1. clean Rh(111), ordered monolayer of the carboxylic acid C12H25NO2 (R-COOH → RCOO* + ½ H2, R = 11-aminoundecyl), coverage 4.02 molecules nm⁻², 1 per surface cell: optB88-vdW on rev-vdW-DF2 geometries (remark: this kind of calculation missed its lab check; such changes were mostly too negative; noisy by about 0.05 eV) ΔΦ -1.22 eV